r2SCAN meta-GGA run on AgCdGaSiP2S2 (P-42_1m) finished: atomic volume = 22 A^3/atom
r2SCAN+DMFT at 600 K with J = 0.74 eV and a fixed double counting, paramagnetic, with an assumed rate for phonons run on FeTe (ferrous telluride) (Cmme), j: 0.74, double counting: fixed, bands: r2scan, kelvin: 600 finished: paramagnetic-state electrical resistivity at 600 K from dynamical mean-field theory = 444 μΩ-cm
r2SCAN meta-GGA run on NbTc2Ge (Fm-3m) finished: magnetization M = 0.0 Bohr magnetons per atom
r2SCAN+rVV10 run on TlCdAsSe3 (Pmn2_1) finished: calculated density = 5.85 g cm⁻³, energy relative to the most stable decomposition products = 31 meV/atom, E_coh = 2.88 eV per atom
r2SCAN meta-GGA run on Sr2Pt2Au (Cmce) finished: magnetization M = 0.0 Bohr magnetons per atom
r2SCAN+U, with Tb³⁺ and U = 5 eV run on Tb4Ga2O9 (P21/c), U: 5, valence: 3 finished: energy position of the topmost occupied 4f state from r²SCAN+U = -0.3 eV, r2SCAN+U energy of the lowest unoccupied 4f state = 5.8 eV
r2SCAN meta-GGA run on Fe2CoCuBe4 (P4/mmm) finished: rigidity modulus = 104 GPa, Young's modulus = 255 GPa
r2SCAN meta-GGA run on La2CuThO6 (P4/mmm) finished: rigidity modulus = 74 GPa, Young's modulus = 192 GPa